Computed values

With r²SCAN+rVV10, we obtain for IrO$_{2}$(100) deposited on ZnAl$_{2}$O$_{4}$(110) (remark: this method failed a lab check: work of separation) a work of interfacial separation of 2.55 J/m^2.
Calculations on RbLuO$_{2}$(0001) grown on Si(111) with r²SCAN+rVV10 with HSE06 band edges yield a band offset VBM(film) − VBM(substrate) of -0.249 eV and a band offset CBM(film) − CBM(substrate) of 3.80 eV.
Calculations on Fm-3m Pt(100) on Fm-3m BaS(100) with r²SCAN+rVV10 yield a d$_{min}$ (film–substrate) of 2.37 Å and a dipole potential step across the interface of 2.73 eV.
With r²SCAN+rVV10, we obtain for LaB$_{6}$(111) deposited on BaMg$_{2}$As$_{2}$(0001) (remark: this method failed a lab check: work of separation) a work of interfacial separation of 0.797 J/m^2.
Calculations on Fd-3m Si(111) on I4/mmm Bi2O2Se(112), fit 3 with r²SCAN+rVV10 with HSE06 band edges yield a band offset VBM(film) − VBM(substrate) of 1.18 eV and a band offset CBM(film) − CBM(substrate) of 1.35 eV.
Calculations on Co(0001) on LaOBr(001) (matlockite structure) with r²SCAN+rVV10 yield an interfacial separation of 2.54 Å.
Calculations on Sn(100) deposited on TiTe$_{2}$(0001) with r²SCAN+rVV10 yield a work of interfacial separation of 0.496 J/m^2, a d$_{min}$ (film–substrate) of 3.24 Å and a contact potential difference Φ(film) − Φ(substrate) of -0.854 eV.
With r²SCAN, we obtain for the Al$_{2}$O$_{3}$/ScTa interface (remark: a learned potential made the glass) a workfunction of the detached gate metal of 3.03 eV and a work of separation with slabs frozen at the interface geometry of 3.93 J/m^2.
Calculations on ZnAs(001) deposited on PbZrO$_{3}$(011) with r²SCAN+rVV10 yield a work of interfacial separation of 1.06 J/m^2, a d$_{min}$ (film–substrate) of 1.91 Å and a dipole potential step across the interface of 0.366 eV.
In experiments on In on Ge, the Schottky barrier for electrons is 0.64 eV (300 K, n-type, highest reported value). Calculations on Ge(111) covered by In with r²SCAN with HSE06 band edges yield a barrier height Φ$_{Bn}$ of 0.715 eV and a barrier height Φ$_{Bp}$ of -0.0625 eV.
Calculations on Ca$_{2}$Ta$_{2}$O$_{7}$(110) grown on BaF$_{2}$(110) with r²SCAN+rVV10 with HSE06 band edges yield a band offset VBM(film) − VBM(substrate) of 3.29 eV and a band offset CBM(film) − CBM(substrate) of -1.83 eV.
With r²SCAN+rVV10, we obtain for SrCaSn(100) deposited on CuGaS$_{2}$(103) a work of interfacial separation of 1.51 J/m^2, a d$_{min}$ (film–substrate) of 2.63 Å and a dipole potential step across the interface of -3.58 eV.
Calculations on a LaSe(100) contact on PbS(100) with r²SCAN+rVV10 with HSE06 band edges (remark: this method failed a lab check: a barrier's change between two metals on one substrate) yield a barrier height Φ$_{Bp}$ of 1.16 eV.
With r²SCAN+rVV10, we obtain for TaO$_{2}$(101) deposited on AgInTe$_{2}$(110) a d$_{min}$ (film–substrate) of 2.79 Å and a dipole potential step across the interface of -0.763 eV.
Calculations on PtSe$_{2}$(0001) deposited on Cu(111) with r²SCAN+rVV10 yield a work of interfacial separation of 1.35 J/m^2, a d$_{min}$ (film–substrate) of 2.34 Å and a contact potential difference Φ(film) − Φ(substrate) of 0.0749 eV.
Calculations on Cu3 O6 Sc1 (space group Cmmm) with r²SCAN yield a rigidity modulus of 80 GPa and an elastic modulus of 211 GPa.